Simulation summary

At the r2SCAN level, GdSiBO5 in P21/c (remark: the magnetic order is undecided) shows a magnetization M of 0.00 μ_B/atom. According to r2SCAN, the (100) surface plane of Pt2GaAsS2 in P21, #4 has an IP of 5.68 eV.